Simulation summary

In experiments on undoped Mg3V2O8 (Cmce), the optical gap is 3.85 eV (fundamental absorption boundary, optical absorption). At the HSE06 level, a substitutional Te impurity at the Mg site (site 2 of 2) in magnesium orthovanadate in Cmce, No. 64 (1 out of 6) (remark: doubtful) shows a theoretical maximum gap around the Fermi energy of 1.250 eV.
At the HSE06 level, a neutral Cd-on-Hg antisite (site 2 of 3) in Cd2Hg3STe4 in Cm (30-atom cell, from the pure elements) shows an E_f of -0.67 eV.
At the AM05 level, Ni2W in P6/mmm, No. 191 shows a N(E) within ~0.4 eV of E_F of 1.041 states/eV per atom.
At the r2SCAN level, the (11-20) surface of YNi2Ga in R-3m (12.3 Å film) shows a theoretical band gap of 0.00 eV.
According to PBEsol, the (010) surface of Ti3In2Se6 in C2/m (16.0 Å film) has a vacuum work function of 4.28 eV.
At the mBEEF level, PdTi4 in I4/mmm, No. 139 shows a N(E) within ~0.4 eV of E_F of 1.234 states/eV per atom.
At the PBEsol level, an AuSbSn3(001) slab in P2_1/c, No. 14 (11.9 Å thick film) (remark: doubtful) shows a N(E) within ~0.2 eV of E_F of 0.442 states/eV per atom.
At the PBEsol level, ordered Hg0.2Zn0.4Cd0.4S0.2Te0.8 in C2, No. 5 shows a mean atomic volume of 29.4 Å^3/atom.
According to PBEsol, a substitutional Sb impurity at the Te site in ordered Cd0.75Hg0.25Se0.5Te0.5 in Cmm2, No. 35 (1 out of 8) (remark: doubtful) has a substitution energy E_sub of 1.35 eV.
At the PBEsol level, LaSeSrTe in R3m, No. 160 shows a lowest zone-center optical phonon frequency (negative if imaginary) of 104.6 cm-1.
At the HSE06 level, the (010) surface of AuAg4Sn in Amm2 (9.2 Å film) shows a N(E) within ~0.2 eV of E_F of 0.246 states/eV per atom.
According to PBEsol, an In5Sr(10-10) slab in P6/mmm, No. 191 (9.0 Å thick film) has a N(E) within ~0.2 eV of E_F of 0.515 states/eV per atom.
At the HSE06 level, a neutral W monovacancy in MoP3TaW in R3, No. 146 (24-atom supercell) shows a N(E) within ~0.4 eV of E_F of 0.270 states/eV per atom.
According to LDA, an As2MgZr2(100) slab in P4/mbm, No. 127 (14.6 Å thick film) (remark: doubtful: it includes the strain energy of another functional's geometry) has a γ_surf of 1.65 J m-2.
At the SCAN+rVV10 level, scandium sesquitelluride in R-3, No. 148 shows an effective mass of electrons of 0.89 m₀.
According to PBEsol+DMFT, a substitutional Cr impurity at the Cd site in hexagonal cadmium(II) selenide (1 out of 18) has a maximum long-time d-shell magnetic moment in the paramagnetic phase of 3.960 Bohr magnetons and a highest instantaneous on-site magnetic moment of the d electrons of 4.031 Bohr magnetons.
According to PBEsol, a substitutional In impurity at the Sn site in SnZr3 in Pm-3m, No. 221 (1 out of 8) has a N(E) within ~0.4 eV of E_F of 1.207 states/eV per atom.
According to PET-OMat-S (machine-learned potential), an In2SnSrZn(100) slab in I4mm, No. 107 (4.7 Å thick film) has a γ_surf of 0.47 J m-2.
At the mTASK level, a substitutional Sc impurity at the Sn site in ilmenite-type zinc tin trioxide in R-3, No. 148 (25% Sc-doped) shows a total spin magnetic moment of the cell of 1.001 Bohr magnetons and a largest single-site spin moment (m_max) of 0.116 Bohr magnetons.
At the MGGAC level, the (100) surface of PdAuSn6Sb2 in C2 (5.8 Å film) (remark: doubtful: the cells may differ in a second way, such as a distortion that only some of them made, so their differences needn't come from the stated change) shows a vacuum work function of 4.22 eV.
According to PBEsol, an Au6ScZr2(100) slab in C2/m, No. 12 (4.3 Å thick film) has a N(E) within ~0.2 eV of E_F of 0.789 states/eV per atom.
Experiment gives bulk AgInSe2 (I-42d) a band gap of 1.18 eV. At the LDA level, a silver indium diselenide(11-20) slab in P3m1, No. 156 (4.3 Å thick film) shows a theoretical band gap of 1.68 eV.
At the HSE06 level, a neutral Nb monovacancy in MoNb2Ru in P4/mmm, No. 123 (32-atom supercell, referenced to the pure elements) (remark: doubtful: it includes the strain energy of another functional's geometry) shows an E_f of 4.55 eV.
According to PBEsol, an AlMg2Pd5(100) slab in Pbam, No. 55 (13.5 Å thick film) has a N(E) within ~0.2 eV of E_F of 0.324 states/eV per atom.
According to LDA, AgIrO6Pd2 in R3, No. 146 has a N(E) within ~0.4 eV of E_F of 0.644 states/eV per atom.
According to r2SCAN, a neutral Ti monovacancy in LaTi2Zn9 in C2/m, No. 12 (36-atom supercell) has a mean radial displacement of the defect's first coordination shell (positive outward) of 0.021 angstrom and a maximum change in position of a host atom of 0.066 angstrom.
According to r2SCAN, a CoPSc(010) slab in Pnma, No. 62 (9.3 Å thick film) has a theoretical band gap of 0.00 eV.
According to r²SCAN+rVV10, a substitutional Co impurity at the Ni site (4-fold site) in AuNi5Te8 in I-4m2, No. 119 (1 out of 10) has a substitution energy E_sub of 0.65 eV.
At the r2SCAN level, Mo5Ta in P-3m1, No. 164 shows a heat of formation of -0.09 eV atom⁻¹.
According to HSE06, Ga substituting for Zn in Zn2Si3O8 in C2/m (1 in 6) has a substitution energy E_sub of 1.91 eV.
According to PBEsol, a FePt4(10-11) slab in R-3m, No. 166 (4.7 Å thick film) has a vacuum work function of 5.58 eV.
At the HSE06 level, a substitutional Si impurity at the Al site (site 1 of 2) in ordered AlTa0.5Nb0.5O4 in Cm, No. 8 (1 out of 8) shows a theoretical energy gap between occupied and unoccupied states of 0.000 eV.